## In2GaN2As (P3m1, trigonal), +2% [0001] uniaxial strain, lateral dimensions fixed
PBE results
energy relative to the unstrained cell: 3.665 meV/atom
uniaxial stress, positive in tension: 3.277 GPa

## Pb2ZrNbO6 (P4/mmm, tetragonal), under uniaxial strain of -2.4% in the [100] direction
PET-OMAD-S (machine-learned potential) results
energy relative to the unstrained cell: 3.190 meV/atom
uniaxial stress, positive in tension: -3.185 GPa

## stishovite (SiO2) (P42/mnm)
LDA results
formation energy: -3.18 eV per atom
experiment: formation enthalpy = -874.4 kJ/mol, or -3.0207 eV/atom (stishovite, 298 K)

## Pt3Ta2Se8 (Pbam, orthorhombic)
PBEsol results
volume: 22.3 Å³ per atom